ScTlGeCl6 (P312) by MGGAC => hole effective mass (harmonic mean over directions) 2.112 m₀
KAlS2 (Ama2) by DFT-PBEsol (remark: doubtful) => hole effective mass (harmonic mean over directions) 2.012 m₀
Cs2V2Br5Cl (Amm2) by HISS (remark: not the ground state; doubtful) => hole effective mass (harmonic mean over directions) 3.702 m₀
Sr2HgP2 (I4/mmm) by BLYP => hole effective mass (harmonic mean over directions) 0.425 m₀, elastic stiffness coefficient c11 68.01 GPa, elastic stiffness coefficient c12 19.15 GPa, elastic stiffness coefficient c13 6.37 GPa, elastic stiffness coefficient c33 84.12 GPa
Ga2AlP2As (I-4m2) by TASK => hole effective mass (harmonic mean over directions) 0.274 m₀
BaSr5O2S4 (Cm) by DFT-PBEsol => hole effective mass (harmonic mean over directions) 0.628 m₀, G_VRH 29.64 GPa, Hill-averaged Young's modulus 75.59 GPa, highest Γ-point phonon frequency of the simulation cell 328.3 cm⁻¹, mixing energy relative to Ba3OS2 and Sr3OS2 in the P-3m1 structure 2.063 meV/atom, Poisson's ratio νH in the Hill approximation 0.275
Pb7S2Se2Te3 (C2/m) by DFT-PBEsol (remark: doubtful: the gap is so narrow that the bands may be inverted) => hole effective mass (harmonic mean over directions) 0.101 m₀
Cd4Mg2Se5Te (Cm) by BLYP+D3(BJ) => hole effective mass (harmonic mean over directions) 0.354 m₀
CsRbSe (F-43m) by DFT-PBEsol (remark: doubtful) => hole effective mass (harmonic mean over directions) 2.036 m₀
SbAsTe2Se (Cm) by rVV10 (remark: doubtful: the gap is so narrow that the bands may be inverted) => hole effective mass (harmonic mean over directions) 0.192 m₀
Mg3Zn2STe4 (Cm) by DFT (r2SCAN) => hole effective mass (harmonic mean over directions) 0.407 m₀
Sc4InN5 (I4/m) by GAM => hole effective mass (harmonic mean over directions) 0.428 m₀